Calculated properties

SrCa3Po4 (Pm-3m), +1.5% biaxial strain in the (110) plane by HSE06 → theoretical bandgap energy 2.12 eV